{"compound": "Ti2Fe3Ir", "space_group": "P63/mmc", "method": "DFT-r2SCAN", "lightness in the CIE L*a*b* color space": 80, "redness (a*)": 3, "color parameter b*": 4, "C*_ab": 5}
{"compound": "V12GaAs3", "space_group": "Pmmm", "method": "DFT-r2SCAN", "lightness in the CIE L*a*b* color space": 82, "redness (a*)": 1, "color parameter b*": 1, "C*_ab": 1}